Computed values

Calculations on gaseous InH(OH2) (name: aquahydridoindium) with ωB97M-V//ωB97X-D3(BJ) yield an In 5p component of the MO hosting the attached electron after dissociation of the anion of 98 % and an RMS radius of the excess-electron orbital in the fragmented anion of 2.7 Å.
Calculations on gaseous InH3(NHMe2) (name: (dimethylamine)trihydridoindium) with ωB97M-V//ωB97X-D3(BJ) (remark: the ion is at best metastable) yield an In 5p component of the MO hosting the attached electron after dissociation of the anion of 74 %, an In 5s component of the MO hosting the attached electron after dissociation of the anion of 13 %, a H 1s component of the MO hosting the attached electron after dissociation of the anion of 10 % and an RMS radius of the excess-electron orbital in the fragmented anion of 2.2 Å.
Calculations on gaseous InH3(OH2) (name: aquatrihydridoindium) with ωB97M-V//ωB97X-D3(BJ) yield an In 5p component of the MO hosting the attached electron after dissociation of the anion of 71 %, an In 5s component of the MO hosting the attached electron after dissociation of the anion of 14 %, a H 1s component of the MO hosting the attached electron after dissociation of the anion of 10 %, a contribution from outside the free atoms' occupied shells to the added electron's orbital in the fragmented anion of 4 % and an RMS radius of the excess-electron orbital in the fragmented anion of 2.1 Å.
With ωB97M-V//ωB97X-D3(BJ), we obtain for gaseous In(OH2) (name: aquaindium) an In 5p component of the MO hosting the attached electron after dissociation of the anion of 99 % and an RMS radius of the excess-electron orbital in the fragmented anion of 2.6 Å.
With ωB97M-V//ωB97X-D3(BJ), we obtain for gaseous InMe3(SMe2) (name: (dimethyl sulfide)trimethylindium) (remark: the ion is at best metastable) an In 5p component of the MO hosting the attached electron after dissociation of the anion of 56 %, an In 5s component of the MO hosting the attached electron after dissociation of the anion of 18 %, a C 2p component of the MO hosting the attached electron after dissociation of the anion of 9 %, a H 1s component of the MO hosting the attached electron after dissociation of the anion of 7 %, a contribution from outside the free atoms' occupied shells to the added electron's orbital in the fragmented anion of 7 % and an RMS radius of the excess-electron orbital in the fragmented anion of 2.3 Å.